Computed values

We ran r²SCAN with HSE06 band edges on a C-on-O substitution in celestine (strontium sulfate) (Wyckoff position 4c at (0.41, 0.25, 0.91)) and found that its ε(+2/+1) − E_v is 2.64 eV, its E_c − ε(+2/+1) is 5.45 eV, its ε(+1/0) − E_v is 2.82 eV, its E_c − ε(+1/0) is 5.27 eV, its ε(-1/-2) − E_v is 5.03 eV and its E_c − ε(-1/-2) is 3.06 eV.